Simulation summary

Au substituting for Al in alpha-aluminum(III) oxide (charge 0, spin 1, about C3 symmetry, nucleus: Al with 6 O at 1.82 to 1.99 Å, 3.25 Å from the atom with the most spin, mean of 3 alike) was studied in DD-PBE0 on HSE06 geometries, where its ²⁷Al CQ equals -3.39 MHz and its atomic spin population (Voronoi partitioning) equals 0.000 electrons.